Computed values

| Crystal | Symmetry | System | Method | Remark | Surface energy [J/m2] |
|---|---|---|---|---|---|
| KBaAu4 | P6/mmm | (11-24) surface | r²SCAN | - | 0.50 |
| Pb2Ta2CS2(0001) slab | #166 | - | r2SCAN+rVV10 | - | 0.33 |
| Sc2YO4(001) slab | #63 | - | r²SCAN | - | 1.39 |
| Nb4NiGe | I422 | (101) surface, no spin | r²SCAN | - | 2.49 |
| BaGe3 | P63/mmc | (11-22) surface | r²SCAN | - | 0.41 |
| As10S12O12(10-14) slab | #166 | - | r2SCAN+rVV10 | - | 0.15 |
| GaSe(100) slab | #58 | - | r²SCAN | perhaps lowered by a distortion | 0.32 |
| Zn3Te2S | P21 | (201) surface | r²SCAN | - | 0.29 |
| Cu2ZrHf(010) slab | #1 | - | r²SCAN | - | 1.80 |
| Ir8NbLi(100) slab | #8 | - | r²SCAN | - | 2.50 |
| GaSiPN4(110) slab | #24 | - | r²SCAN | may be polar | 2.40 |
| Hf6O | P-31c | (2-1-12) surface | r²SCAN | - | 2.12 |